We ran r2SCAN+D3(BJ) on a Sc substitutional on Ga in ZnGa2O4 spinel (site fraction 1/8) and found that its ΔE_sub is -3.79 eV.

We ran r²SCAN on MnFe2Al3 (P4/mmm) (remark: doubtful: it relaxed to a cell whose proportions differ from the given one's by over 8%) and found that its C44 is 43.68 GPa and its highest spin magnetic moment among all atomic sites is 3.388 Bohr magnetons.

When a freestanding sheet of Ge2Bi2S5 (P-3m1) (1L nanosheet) is calculated with r2SCAN+rVV10, the calculated electronic band gap is 0.88 eV.

We ran GGA-PBEsol on the (11-20) face of ScCrAs2 (R-3m) (3.8-Å-thick slab) and found that its vacuum work function is 4.26 eV.

When the (010) face of HfTiSi (Pnma) (7.3-Å-thick slab) is calculated with optB88-vdW, the mean density of states in a window of roughly ±0.2 eV centred on EF is 1.085 states/eV per atom.

We ran r²SCAN on a Ni substitutional on Ru in MgSc3Ru2 (P4/mmm) (site fraction 1/8) and found that its lattice parameter along the a axis is 3.230 Å, its unit-cell edge length c is 10.82 Å, its average nearest-neighbor distance at the 8-coordinate dopant site is 2.765 Å and its volumetric strain based on volume per atom is -0.366 %.

We ran r²SCAN on a neutral S vacancy (site 2 of 5) in CdZn4S5 (Cm) (30-atom cell) and found that its mean radial shift ⟨Δr⟩ of the defect's first neighbours (negative if inward) is -0.208 Å and its displacement d_max of the most displaced host atom is 0.937 Å.

We ran MGGAC on a Cl substitutional on O in Sr4IrO6 (R-3c) (dopant: Cl, 8.33%) and found that its total spin moment ms of the cell is 1 Bohr magnetons and its highest spin magnetic moment among all atomic sites is 0.639 Bohr magnetons.

We ran GGA-PBEsol on a neutral Pt vacancy (site 6 of 7) in Pt13Ag3 (Amm2) (32-atom supercell, Pt-rich conditions) and found that its formation enthalpy is 1.18 eV.

We ran GGA-PBEsol on WO3 (P-421m) and found that its calculated largest Eg near the Fermi energy is 1.181 eV and its calculated energy gap between occupied and unoccupied states is 1.181 eV. In experiments on WO3 (monoclinic), the band gap is 2.6 eV (approximate value).

When a neutral Ni-on-Cu antisite in Ni3CuO (Pm-3m) (40-atom cell, from the pure elements) is calculated with GGA-PBEsol, the formation enthalpy is 0.61 eV.

We ran HSE on the (110) surface of TiRh8 (I4/mmm) (22.8 Å film) and found that its calculated electronic band gap is 0.00 eV.

We ran HSE06@PBE on the (10-10) surface of MgS (P63mc) (10.4 Å film) and found that its calculated electronic band gap is 1.48 eV.

We ran r²SCAN on the (101) surface of Ta4CoSi (P4/mcc) (7.7 Å film) and found that its vacuum work function is 4.29 eV.

When a sheet of In2Si2Te5S is calculated with vdW-DF3-opt2 (remark: doubtful), the conduction band minimum below the vacuum level is 4.72 eV.

We ran MACE-MPA-0 (machine-learned potential) on CaPdAlSi2 (I-4m2) and found that its lowest Γ-point phonon frequency excluding acoustic modes (imaginary reported as negative) is 68.48 cm-1.

We ran HSE on the (110) face of Sc3AuAl2 (P4/mmm) (4.8-Å-thick slab) and found that its vacuum work function is 3.43 eV.

We ran HSE on a neutral W-on-Se antisite (next to 2 Mo and 1 V) in WMo2VSe8 (Pmm2) (24-atom simulation cell, with respect to the elemental phases) (remark: doubtful: it includes the strain energy of another functional's geometry) and found that its formation enthalpy is 4.09 eV.

When the (110) surface of Ta2NbRu2Cu (P4mm) (4.3 Å film) is calculated with HSE, the vacuum work function is 4.47 eV.

We ran LDA on Mg2Ir2LiZn3 (C222) (remark: doubtful: it includes the strain energy of another functional's geometry) and found that its formation energy from the elements is -0.26 eV/atom.

We ran GGA-PBEsol on PdPt2Si2 (P4/mbm) and found that its elastic Debye temperature θD is 260.6 K.

When a neutral Ge-on-Ir antisite (4-fold site) in Y4Ir7Ge6 (Im-3m) (34-atom cell, from the pure elements) is calculated with r²SCAN, the formation enthalpy is 1.08 eV.

When La2Cd3Ga2 (C2/m) is calculated with r²SCAN, the average distance from Cd to its 2 nearest neighbors is 2.829 Å.

We ran GGA-PBEsol on InAl2B2As5 (R3m) and found that its lowest Γ-point phonon frequency excluding acoustic modes (imaginary reported as negative) is 34.96 cm-1.

We ran rVV10 on ZrPt2Se3Te3 (Cm) and found that its volume is 25.5 A^3/atom.

When a Te substitutional on Sb in ordered GaAs0.6Sb0.4 (Cm) (site fraction 1/6) is calculated with HSE (remark: doubtful: it includes the strain energy of another functional's geometry), the ΔE_sub is 0.64 eV.

When tetragonal TiRh is calculated with SG4, the calculated electronic band gap is 0.00 eV. Measurements on TiRh (phase not stated) find a band gap of 0 eV (a metal, no gap).

We ran GGA-PBEsol on the (0001) face of Pt3Pd (P6_3/mmc) (7.0-Å-thick slab) and found that its mean density of states in a window of roughly ±0.2 eV centred on EF is 1.995 states/eV per atom.

When the (100) face of MgZn2S2Te (Imm2) (6.0-Å-thick slab) is calculated with r²SCAN, the conduction band minimum below the vacuum level is 3.31 eV.

We ran MACE-MPA-0 (machine-learned potential) on YNp3H8 (Pm-3m) and found that its K0 is 69 GPa.

We ran GGA-PBEsol on CuAgPbTe3 (P1) and found that its density is 6.778 g/cm3, its mean nearest-neighbour distance is 2.628 Å, its average distance from Cu to its 4 nearest neighbors is 2.536 Å and its average distance from Ag to its 4 nearest neighbors is 2.730 Å.

We ran GGA-PBEsol on LaNi2Zn5 (Immm) and found that its formation energy from the elements is -0.27 eV/atom.